Computed values

DFT (r2SCAN) predicts that Ti₈C₄O₃ [C2/m] has a density of 5.03 g/cm^3, an energy above the lowest-energy combination of other phases of 39 meV per atom, a cohesive energy (E_coh) of 6.81 eV per atom and a total density of states (TDOS) at EF of 0.42 per eV per atom. DFT (r2SCAN) gives YCrOSe₂ [C2/m] a density of 5.94 g/cm^3, an energy above the lowest-energy combination of other phases of 36 meV per atom and a cohesive energy (E_coh) of 5.19 eV per atom.